DFT results

| crystal | space group | system | theory | remark | result |
|---|---|---|---|---|---|
| W5Rh | P4/mmm | - | optB86b-vdW | - | density of states within about 0.2 eV of the Fermi energy 1.051 states/eV per atom |
| HfZrS2Te2 | - | isolated sheet, +0.5% uniaxial strain in its plane, at right angles to a shortest lattice vector | PBEsol | - | lowest optical-branch frequency at the BZ center (negative for an imaginary mode) 62.18 cm⁻¹ |
| Pd4NiAuIn6 | I4/mmm | - | r2SCAN | - | atomic volume 18 Å³/atom |
| Ga3AlPAs3 | P3m1 | +2% biaxial strain in the (10-10) plane, other dimensions held | GW (G0W0 from PBEsol) | - | calculated band-gap energy 1.4 eV |
| BaRuO4 | I41/a | - | r2SCAN | not the ground state | hole eff. mass (directional harmonic avg.) 3.362 mₑ; maximum spin magnetic moment on a single atom 1.108 Bohr magnetons |
| Rb2CaMgSb2 | P-4m2 | +1% uniaxial strain along [001], other dimensions held | PBEsol | - | conduction-band effective mass 0.16 mₑ |
| UPb | I41/amd | - | LDA (VWN) | - | density of states within about 0.2 eV of the Fermi energy 2.510 states/eV per atom; average Fermi velocity 1.474 10⁵ m/s; spin polarisation in the vicinity of the Fermi level 65.49 %; maximum spin magnetic moment on a single atom 2.273 Bohr magnetons |
| FeNiAs | P-62m | - | PBEsol+SOC | - | density of states within about 0.2 eV of the Fermi energy 0.806 states/eV per atom; maximum spin magnetic moment on a single atom 1.534 Bohr magnetons; highest atom-resolved orbital moment m_L in absolute value 0.049 Bohr magnetons |
| Zn4O3Te | I-42m | - | WC | doubtful: it includes the strain energy of another functional's geometry | ΔE_f -1.0 eV per atom |
| Ca3GdNP2 | Immm | - | PBEsol+SOC | - | magnetization M 1.0 μB/atom |
| Ga4P2AsSb | P3m1 | - | SevenNet-l3i5 (machine-learned potential) | - | incompressibility 59 GPa |
| C4H10N2O4 | P21/c | - | LDA | doubtful | conduction-band effective mass 4.11 mₑ |
| KAlSeTe | P2221 | - | HSE06 | - | total energy with respect to the I212121-ordered phase -4.661 meV per atom |
| OsGaO4 | P21/c | +1% biaxial strain in the (100) plane, other dimensions held | PBEsol | - | density of states within about 0.4 eV of the Fermi energy 0.567 states/eV per atom; strain energy E_s 3.130 meV per atom; average in-plane stress (σ_xx + σ_yy)/2 (tensile > 0) 5.116 GPa |
| BaNb5O8 | P4/m | - | PBEsol | - | density of states within about 0.4 eV of the Fermi energy 0.200 states/eV per atom |
| PdCo2Pt5Ni2 | P2/m | -1% uniaxial strain along [100] | HSE06 | - | atomic volume 14 Å³/atom |